DFT results

Within r2SCAN+rVV10, intermetallic CsLiSn2 (space group P-1) is found to have a mean surface energy of the equilibrium shape of 0.25 J/m², a share of the equilibrium shape on its main form of face of 26 %, a flatness of the equilibrium shape of 1.01, an elongation of the equilibrium shape of 1.19, a sphericity of the equilibrium shape of 0.90 and a formation energy of a 5 nm particle of -0.278 eV per atom.
Within DFT (r2SCAN), the sodium niobium oxide Na3Nb4O8 (space group P-6m2) is found to have a mean surface energy of the equilibrium shape of 0.58 J/m², a share of the equilibrium shape on its main form of face of 73 %, a flatness of the equilibrium shape of 4.78, an elongation of the equilibrium shape of 1, a sphericity of the equilibrium shape of 0.62 and a formation energy of a 5 nm particle of -2.405 eV per atom.
Within DFT (r2SCAN), W18Ta4AsP (space group P4mm) is found to have a mean surface energy of the equilibrium shape of 1.23 J/m², a share of the equilibrium shape on its main form of face of 73 %, a flatness of the equilibrium shape of 5.32, an elongation of the equilibrium shape of 1, a sphericity of the equilibrium shape of 0.59 and a formation energy of a 5 nm particle of 0.175 eV per atom.
Within DFT (r2SCAN), the hafnium carbide Hf2C (space group Fd-3m) is found to have a mean surface energy of the equilibrium shape of 2.17 J/m², a flatness of the equilibrium shape of 1, an elongation of the equilibrium shape of 1 and a formation energy of a 5 nm particle of -0.467 eV per atom.
Ag2BaSiSe4 (space group I-42m) (face: (0 0 1)) was studied in r2SCAN+rVV10, where its mean surface energy of the equilibrium shape equals 0.48 J/m², its share of the equilibrium shape on its main form of face equals 41 %, its flatness of the equilibrium shape equals 1, its elongation of the equilibrium shape equals 1.04, its sphericity of the equilibrium shape equals 0.91 and its formation energy of a 5 nm particle equals -0.815 eV per atom.
Within DFT (r2SCAN), the manganese aluminum silicide Mn3Al4Si3 (space group P4/nmm) is found to have a mean surface energy of the equilibrium shape of 1.61 J/m², a share of the equilibrium shape on its main form of face of 43 %, a flatness of the equilibrium shape of 1.88, an elongation of the equilibrium shape of 1, a sphericity of the equilibrium shape of 0.84 and a formation energy of a 5 nm particle of -0.060 eV per atom.
trizinc divanadate (Zn3V2O8) (space group P4_332) was studied in r2SCAN+U, where its mean surface energy of the equilibrium shape equals 0.80 J/m², its flatness of the equilibrium shape equals 1, its elongation of the equilibrium shape equals 1, its sphericity of the equilibrium shape equals 0.96 and its formation energy of a 5 nm particle equals -2.002 eV per atom.
Within r2SCAN+rVV10, Cs3IrSn12 (space group Fm-3) is found to have a mean surface energy of the equilibrium shape of 0.18 J/m², a flatness of the equilibrium shape of 1, an elongation of the equilibrium shape of 1, a sphericity of the equilibrium shape of 0.94 and a formation energy of a 5 nm particle of -0.088 eV per atom.
CdS (space group C2/m) was studied in r2SCAN+rVV10, where its mean surface energy of the equilibrium shape equals 0.43 J/m², its share of the equilibrium shape on its main form of face equals 37 %, its flatness of the equilibrium shape equals 1.2, its elongation of the equilibrium shape equals 1.19, its sphericity of the equilibrium shape equals 0.86 and its formation energy of a 5 nm particle equals -0.612 eV per atom.
Within r2SCAN+rVV10, intermetallic BaLa8 (space group P-3) is found to have a mean surface energy of the equilibrium shape of 0.64 J/m², a share of the equilibrium shape on its main form of face of 43 %, a flatness of the equilibrium shape of 1.92, an elongation of the equilibrium shape of 1, a sphericity of the equilibrium shape of 0.86 and a formation energy of a 5 nm particle of 0.224 eV per atom.
Within DFT (r2SCAN), Ni8La3CsGe6As2 (space group P4/mmm) is found to have a mean surface energy of the equilibrium shape of 0.65 J/m², a share of the equilibrium shape on its main form of face of 58 %, a flatness of the equilibrium shape of 3.11, an elongation of the equilibrium shape of 1, a sphericity of the equilibrium shape of 0.75 and a formation energy of a 5 nm particle of -0.511 eV per atom.
Within r2SCAN+rVV10, Ta16CsSi4Te16 (space group P422) is found to have a mean surface energy of the equilibrium shape of 0.18 J/m², a share of the equilibrium shape on its main form of face of 83 %, a flatness of the equilibrium shape of 1, an elongation of the equilibrium shape of 9.14, a sphericity of the equilibrium shape of 0.58 and a formation energy of a 5 nm particle of -0.543 eV per atom.
Within r2SCAN+rVV10, wurtzite aluminium arsenide is found to have a mean surface energy of the equilibrium shape of 0.98 J/m², a share of the equilibrium shape on its main form of face of 41 % and a flatness of the equilibrium shape of 1.
Hf2AlN MAX phase (space group P63/mmc) was studied in DFT (r2SCAN), where its mean surface energy of the equilibrium shape equals 1.94 J/m², its share of the equilibrium shape on its main form of face equals 35 %, its flatness of the equilibrium shape equals 1, its elongation of the equilibrium shape equals 1.32, its sphericity of the equilibrium shape equals 0.94 and its formation energy of a 5 nm particle equals -0.928 eV per atom.
Zr3Si4Se (space group Pmmn) was studied in DFT (r2SCAN), where its mean surface energy of the equilibrium shape equals 0.59 J/m², its share of the equilibrium shape on its main form of face equals 74 %, its flatness of the equilibrium shape equals 5.32, its elongation of the equilibrium shape equals 1.14, its sphericity of the equilibrium shape equals 0.59 and its formation energy of a 5 nm particle equals -0.801 eV per atom.
the potassium zinc telluride K2Zn13Te14 (space group P-4m2) was studied in DFT (r2SCAN), where its mean surface energy of the equilibrium shape equals 0.22 J/m², its share of the equilibrium shape on its main form of face equals 53 %, its flatness of the equilibrium shape equals 2.35, its elongation of the equilibrium shape equals 1, its sphericity of the equilibrium shape equals 0.76 and its formation energy of a 5 nm particle equals -0.560 eV per atom.
Within DFT (r2SCAN), Ru4DyCsGe2As2 (space group P4/mmm) is found to have a mean surface energy of the equilibrium shape of 0.68 J/m², a share of the equilibrium shape on its main form of face of 66 %, a flatness of the equilibrium shape of 3.99, an elongation of the equilibrium shape of 1, a sphericity of the equilibrium shape of 0.69 and a formation energy of a 5 nm particle of -0.463 eV per atom.
Within DFT (r2SCAN), Sc2TeSe (space group R-3m) is found to have a mean surface energy of the equilibrium shape of 0.44 J/m², a share of the equilibrium shape on its main form of face of 100 %, a flatness of the equilibrium shape of 1, an elongation of the equilibrium shape of 1.01, a sphericity of the equilibrium shape of 0.81 and a formation energy of a 5 nm particle of -1.460 eV per atom.
Within DFT (r2SCAN), LiAsTeO6 (space group P-31c) (face: (0 0 1)) is found to have a mean surface energy of the equilibrium shape of 0.55 J/m², a share of the equilibrium shape on its main form of face of 54 %, a flatness of the equilibrium shape of 3.69, an elongation of the equilibrium shape of 1, a sphericity of the equilibrium shape of 0.72 and a formation energy of a 5 nm particle of -1.311 eV per atom.
sanbornite (barium disilicate) was studied in DFT (r2SCAN), where its mean surface energy of the equilibrium shape equals 0.87 J/m², its share of the equilibrium shape on its main form of face equals 51 %, its flatness of the equilibrium shape equals 1.82, its elongation of the equilibrium shape equals 1.25, its sphericity of the equilibrium shape equals 0.81 and its formation energy of a 5 nm particle equals -3.054 eV per atom.
Within DFT (r2SCAN), the yttrium tantalum aluminum carbide Y2TaAlC2 (space group P6_3/mmc) is found to have a mean surface energy of the equilibrium shape of 1.28 J/m², a flatness of the equilibrium shape of 1, an elongation of the equilibrium shape of 1.23 and a formation energy of a 5 nm particle of -0.330 eV per atom.
Within DFT (r2SCAN), potassium metaniobate (KNbO3) (space group P-1) is found to have a mean surface energy of the equilibrium shape of 0.41 J/m², a share of the equilibrium shape on its main form of face of 25 %, a flatness of the equilibrium shape of 1.11, an elongation of the equilibrium shape of 1.85, a sphericity of the equilibrium shape of 0.86 and a formation energy of a 5 nm particle of -2.680 eV per atom.
Within DFT (r2SCAN), Sc4C2SbH2 (space group P6_3/mmc) is found to have a mean surface energy of the equilibrium shape of 0.95 J/m², a share of the equilibrium shape on its main form of face of 50 %, a flatness of the equilibrium shape of 1.75, an elongation of the equilibrium shape of 1, a sphericity of the equilibrium shape of 0.81 and a formation energy of a 5 nm particle of -0.686 eV per atom.
BaCu13 (space group Fm-3c) (face: (1 0 0)) was studied in DFT (r2SCAN), where its mean surface energy of the equilibrium shape equals 1.32 J/m², its flatness of the equilibrium shape equals 1, its elongation of the equilibrium shape equals 1, its sphericity of the equilibrium shape equals 0.98, its formation energy of a 5 nm particle equals 0.129 eV per atom and its share of the equilibrium shape on {100} equals 17 %.
Within DFT (r2SCAN), BaPdO2 (space group Pnma) is found to have a mean surface energy of the equilibrium shape of 0.72 J/m², a share of the equilibrium shape on its main form of face of 36 %, a flatness of the equilibrium shape of 1.18, an elongation of the equilibrium shape of 1.84, a sphericity of the equilibrium shape of 0.86 and a formation energy of a 5 nm particle of -1.706 eV per atom.
K2H6C3(HCO3)2 (space group C2/c) was studied in r2SCAN+rVV10 (remark: with most of the surface rearranged), where its mean surface energy of the equilibrium shape equals 0.36 J/m², its share of the equilibrium shape on its main form of face equals 45 % and its flatness of the equilibrium shape equals 1.13.
the scandium indium telluride ScInTe2 (space group R-3m) was studied in r2SCAN+rVV10, where its mean surface energy of the equilibrium shape equals 0.39 J/m², its share of the equilibrium shape on its main form of face equals 41 %, its flatness of the equilibrium shape equals 1.56, its elongation of the equilibrium shape equals 1, its sphericity of the equilibrium shape equals 0.89 and its formation energy of a 5 nm particle equals -0.890 eV per atom.
Ti4Nb2CdB10O2 (space group P-6m2) was studied in DFT (r2SCAN), where its mean surface energy of the equilibrium shape equals 0.79 J/m², its share of the equilibrium shape on its main form of face equals 82 %, its flatness of the equilibrium shape equals 9.41, its elongation of the equilibrium shape equals 1 and its sphericity of the equilibrium shape equals 0.46.
Within r2SCAN+rVV10, K2BaGa4Si8Te24 (space group P422) is found to have a mean surface energy of the equilibrium shape of 0.27 J/m², a share of the equilibrium shape on its main form of face of 37 %, a flatness of the equilibrium shape of 1, an elongation of the equilibrium shape of 2.57, a sphericity of the equilibrium shape of 0.84 and a formation energy of a 5 nm particle of -0.281 eV per atom.
CdTi8B14Sb (space group P3m1) was studied in DFT (r2SCAN), where its mean surface energy of the equilibrium shape equals 0.75 J/m², its share of the equilibrium shape on its main form of face equals 83 %, its flatness of the equilibrium shape equals 10.26, its elongation of the equilibrium shape equals 1 and its sphericity of the equilibrium shape equals 0.44.
Within r2SCAN+rVV10, the lithium calcium rhodium arsenide Li3Ca2Rh9As7 (space group P-6) (face: (0 0 1)) is found to have a mean surface energy of the equilibrium shape of 1.36 J/m², a share of the equilibrium shape on its main form of face of 43 %, a flatness of the equilibrium shape of 1, an elongation of the equilibrium shape of 1.06, a sphericity of the equilibrium shape of 0.96 and a formation energy of a 5 nm particle of -0.604 eV per atom.
Within r2SCAN+rVV10, K4IrAgSn9 (space group Fmm2) is found to have a mean surface energy of the equilibrium shape of 0.20 J/m², a share of the equilibrium shape on its main form of face of 37 %, a flatness of the equilibrium shape of 1.02 and a formation energy of a 5 nm particle of -0.150 eV per atom.